Calculated properties

According to r2SCAN, MnBrF [Pmmn] has an incompressibility of 19 GPa.
At the r2SCAN level, LaRh3B2 [P6/mmm] shows a modulus of elasticity in shear of 98 GPa and a Young's modulus of 253 GPa.
According to r2SCAN, a (0001) slab of YNiZn [P-62m] (non-spin-polarized) has a γ_surf of 1.43 J/m^2.
According to r2SCAN, Zr2AlN [Cmcm] has a crystal density of 5.84 g/cc, an energy relative to the most stable decomposition products of 53 meV/atom, a crystal binding energy relative to isolated atoms of 6.15 eV per atom and a DOS(EF) of 0.37 per eV per atom.
At the r2SCAN level, NaCd [Fd-3m] shows a calculated E_gap of 0.00 eV.
At the r2SCAN level, a (101) slab of Ag2GaAlS4 [I-4] shows a γ_surf of 0.47 J/m^2.
At the r2SCAN+rVV10 level, Al2TeSe [P-6m2] shows a modulus of elasticity in shear of 17 GPa and a Young's modulus of 43 GPa.
According to r2SCAN+rVV10, a (110) slab of BaBi3 [Pm-3m] has a work function of 3.78 eV.
According to r2SCAN, HfMnSi [Pnma] has a volume of 15.6 Å³/atom.
According to r2SCAN+U, Zn3Ni3Sb4O16 [P2_1/c] has a volume of 11.4 Å³/atom.
According to r2SCAN, the (332) surface of Ta2Si [I4/mcm] has a γ_surf of 2.77 J/m^2.
At the HSE06 level, CuZnW2O8 [P-1] shows a calculated lowest direct bandgap of 3.45 eV and a calculated fundamental gap including spin–orbit effects of 3.33 eV.
At the HSE06 level, Rb2TeO3 [C2/m] shows a calculated lowest direct bandgap of 4.92 eV.
According to r2SCAN+rVV10, PrRhIn4 [Cmcm] has a crystal density of 8.46 g/cc, an energy relative to the most stable decomposition products of 4 meV/atom and a DOS(EF) of 0.31 per eV per atom.
At the r2SCAN with the coupling to phonons level, HoPt [Pnma] shows an electronic specific heat coefficient γ calculated with r2SCAN of 3.12 mJ/(mol K²).
At the LDA level, NiAs-type TiS shows a modulus of elasticity in shear of 106 GPa and a Young's modulus of 262 GPa.